1. Ti2TaMo2 in #166: DFT-HSE06 (remark: doubtful: it includes the strain energy of another functional's geometry) E_f -0.13 eV atom⁻¹
2. ScPt2Si2 in #129: PET-OMat-S (machine-learned potential) bulk elastic modulus 157 GPa